Calculated properties

DFT (PBEsol) run on ordered CsVTe0.5S0.5Se2 (P1) finished: lowest Γ-point phonon frequency excluding acoustic modes (imaginary reported as negative) = 32.31 cm^-1
DFT (r2SCAN) run on CaLa2Mg (P4mm) finished: volume per atom = 35.3 Å³/atom
DFT (PBEsol) run on CdSb2 (I4_122), ε_biax = +0.75% in the (110) plane (remark: without LO-TO splitting) finished: top zone-centre optical mode = 170 cm^-1
DFT-LDA run on Al2PSb (R3m) finished: volume per atom = 24.0 Å³/atom
MACE-MPA-0 (machine-learned potential) run on zinc-blende Si0.5Ge0.5 finished: volume per atom = 21.7 Å³/atom
r2SCAN50 run on cubic CdS (F-43m), ε = +1% along [001], all other strain components zero finished: calculated electronic band gap = 4.55 eV [expt.: unstrained CdS (zincblende, F-43m): band gap = 2.4 eV (300 K, direct)]
hybrid DFT (HSE06) run on Fr6H2BrCl3 (Cm), ε_biax = -1.5% in the (100) plane finished: calculated electronic band gap = 3.56 eV
MS-PBEl run on GdSnC (P4/nmm), fixed GdSnO cell finished: N(E) within ~0.2 eV of EF = 0.598 states/eV per atom, maximum local spin moment = 6.781 μ_B
DFT (r2SCAN) run on BaRuP (P4/nmm) finished: electron-phonon resistivity at 300 K = 46.6 uOhm cm
PET-MAD-S 1.6 (machine-learned potential) run on RbBrF2 (P63/mmc) finished: volume per atom = 27.0 Å³/atom
DFT (r2SCAN) run on MoGaSb (I4mm), fixed MoAlSb cell (remark: doubtful) finished: ρab (phonon-limited, 300 K) = 43.91 uOhm cm, phonon-limited resistivity along the c axis at 300 K = 38.81 uOhm cm, electron-phonon coupling strength λ = 0.094, electron mean free path (EMFP) at 300 K = 21.49 nm
HSEsol run on MgCdZn2S4 (Cm) finished: volume per atom = 21.3 Å³/atom
PET-OMat-S (machine-learned potential) run on Ag2LiRhH6 (P-3m1) finished: single-crystal elastic constant C11 = 63.85 GPa, single-crystal elastic constant C12 = 75.10 GPa, single-crystal elastic constant C13 = 9.29 GPa, single-crystal elastic constant C33 = 58.02 GPa, single-crystal elastic constant C44 = 3.57 GPa, frequency of the highest optical mode at Γ in the computed cell = 1750 cm^-1
DFT (r2SCAN) run on ordered Cs2AgP0.5As0.5 (Amm2) (remark: doubtful) finished: CBM effective mass = 0.40 m₀
r2SCAN+SOC run on Ag2LaAs2 (P-3m1) finished: enthalpy of formation = -0.67 eV atom⁻¹
hybrid DFT (HSE06) run on MgAg2TiSe4 (I-4), [110], [001] shear strain component = +2.25% finished: calculated electronic band gap = 2.00 eV